First-principles data

Compound  System  Method  Remark  O 1s binding energy shift in the initial-state approximation, relative to the O mean in the pristine film [eV]  O 1s binding energy shift without final-state effects, relative to the same atom in the absence of the defect [eV]
amorphous InGaZnO4 of low density (4.75 g/cm³)  O atom (bonded to 2 In and 1 Zn; 3.13 Å from the defect) at an O vacancy (charge +2; the missing O was bonded to 2 In and 1 Ga; nearest metals In at 1.9 Å, In at 2.5 Å, Ga at 2.7 Å, Ga at 3.4 Å and In at 3.8 Å)  DFT-r2SCAN  not checked against measurements; a learned potential made the glass; without the cell's charged background, about 0.2 eV higher per unit of positive charge; with the core hole its sign may differ  0.01  0.24